DFT results

* orthorhombic LiN (Immm): r2SCAN energy of formation -0.39 eV per atom
* ZrCuSiAs-type LaZnAsO (P4/nmm), holes: HSE06 + spin-orbit coupling highest power factor over relaxation time (with a coefficient of at least 100 microvolt per K, 300 K) 8.9 ×10¹⁰ W/(m K² s)
* RbUO2(NO3)3 (R-3c): r2SCAN energy of formation -1.29 eV per atom
* BaZn2(AsO4)2 (R-3): r2SCAN rms displacement at 298 K (Ba, c) 0.116 Å, rms displacement at 298 K (Ba, perpendicular to c) 0.105 Å, rms displacement at 298 K (Zn, c) 0.107 Å, rms displacement at 298 K (Zn, perpendicular to c) 0.078 Å, rms displacement at 298 K (As, c) 0.085 Å, rms displacement at 298 K (As, perpendicular to c) 0.068 Å
* tetragonal Sr₂TiO₃F₂ (P4/nmm), holes: r2SCAN + spin-orbit coupling Seebeck coefficient at 300 K (doping 1e+18 per cm³) 595 μV/K, Seebeck coefficient at 300 K (doping 1e+19 per cm³) 397 μV/K, Seebeck coefficient at 300 K (doping 1e+20 per cm³) 199 μV/K, Seebeck coefficient at 300 K (doping 1e+21 per cm³) 38 μV/K
* SnHPO3 (Cc): r2SCAN and r2SCAN+rVV10 (remark: signs depend on the cell's orientation) ions' part of the Pockels coefficient (r53) 2.47 pm/V, ions' part of the Pockels coefficient (r33) 3.10 pm/V, ions' part of the Pockels coefficient (r51) 1.96 pm/V, ions' part of the Pockels coefficient (r31) 1.74 pm/V, ions' part of the Pockels coefficient (r11) 2.57 pm/V, ions' part of the Pockels coefficient (r13) 1.35 pm/V
* tetragonal HfZrO₄ (P4/nbm), mobile electrons: r2SCAN + spin-orbit coupling Seebeck coefficient at 600 K (doping 1e+18 per cm³) -570 μV/K, Seebeck coefficient at 600 K (doping 1e+19 per cm³) -372 μV/K, Seebeck coefficient at 600 K (doping 1e+20 per cm³) -186 μV/K, Seebeck coefficient at 600 K (doping 1e+21 per cm³) -57 μV/K
* triclinic Ba₂BiO₄ (P1): HSE06 + spin-orbit coupling undoped conductivity over relaxation time (best conducting, 300 K) 7.4e-05 ×10¹⁸ per Ω m s, undoped conductivity over relaxation time (best conducting, 600 K) 0.058 ×10¹⁸ per Ω m s, undoped conductivity over relaxation time (best conducting, 900 K) 0.64 ×10¹⁸ per Ω m s, undoped conductivity over relaxation time (second, 300 K) 7e-05 ×10¹⁸ per Ω m s, undoped conductivity over relaxation time (second, 600 K) 0.054 ×10¹⁸ per Ω m s, undoped conductivity over relaxation time (second, 900 K) 0.60 ×10¹⁸ per Ω m s